Calculated properties

## Ge3SeS2 (Cmc2_1, No. 36)
r2SCAN results
magnetic moment per atom: 0.0 μB per atom

## SrSbO2Br (Cmcm, No. 63)
HSE06 results
magnetic moment per atom: 0.0 μB per atom

## Ba3Bi4I2 (I4/mmm)
r²SCAN+rVV10 results
magnetic moment per atom: 0.0 μB per atom

## Th2WTeO10 (P-1)
r2SCAN results
magnetic moment per atom: 0.0 μB per atom

## HgMoO4 (C2/c, No. 15)
r2SCAN results
magnetic moment per atom: 0.0 μB per atom

## LiAu2Bi (Cmcm, No. 63)
r2SCAN results
magnetic moment per atom: 0.0 μB per atom

## Rb7Ag3W2O8 (Cm)
r²SCAN+rVV10 results
magnetic moment per atom: 0.0 μB per atom

## LaPd3 (I4/mmm, No. 139)
r2SCAN results
magnetic moment per atom: 0.0 μB per atom

## NaMgSbO4 (Imma, No. 74)
r2SCAN results
magnetic moment per atom: 0.0 μB per atom

## CaLuNi2P2 (P63/mmc)
r2SCAN results
magnetic moment per atom: 0.0 μB per atom

## LiSnBr3 (R3c, No. 161)
r²SCAN+rVV10 results
magnetic moment per atom: 0.0 μB per atom

## Ca2PI (R-3m, No. 166)
r2SCAN results
magnetic moment per atom: 0.0 μB per atom